DFT results

Calculations on an interstitial O2 molecule in amorphous InGaZnO4 of low density (5.53 g/cm³) with HISS (remark: a learned potential made the glass; not checked against measurements; it may sooner change its charge at most sites; a lower hop is often missed; one hop doesn't show how mobile it is) yield a standard deviation over sites beside voids of the lowest single-hop barrier (charge 0, O2 moves to another place) of 1.03 eV.

Calculations on a N$_2$_i molecule in a-In-Ga-Zn-O at an In:Ga:Zn atomic ratio of 3:1:1 with HSE06 (relaxed in HSE06) (remark: a learned potential made the glass; not checked against measurements; a lower hop is often missed; one hop doesn't show how mobile it is) yield a standard deviation over sites beside voids of the lowest single-hop barrier (charge 0, N2 moves to another place) of 0.74 eV.